Calculated properties

[DFT-HSE06] zinc-blende InP, phosphorus-site nitrogen neighboring a phosphorus-on-indium antisite (N_P–P_In), charge +1, spin 1/2, about C3v symmetry, nucleus: P with 4 In at 2.55 to 2.56 Å, 3.71 Å from the atom with the most spin, mean of 3 alike (remark: this charge is never the stable one; the isotropic part lacks core polarization): smallest-magnitude principal value of the ³¹P hyperfine tensor = 0.76 MHz, ³¹P A-tensor principal component of second-largest magnitude = 0.88 MHz, largest-magnitude eigenvalue of A(³¹P) = 28.3 MHz
[DFT-HSE06] zircon-type HfSiO4, silicon-site phosphorus neighboring hafnium-site yttrium (P_Si–Y_Hf), charge -1, spin 1/2, about C1 symmetry, nucleus: P with 4 O at 1.58 to 1.68 Å, part of the defect and with the most spin (remark: this charge is never the stable one; the isotropic part lacks core polarization): smallest-magnitude principal value of the ³¹P hyperfine tensor = 2703 MHz, ³¹P A-tensor principal component of second-largest magnitude = 2742 MHz, largest-magnitude eigenvalue of A(³¹P) = 3126 MHz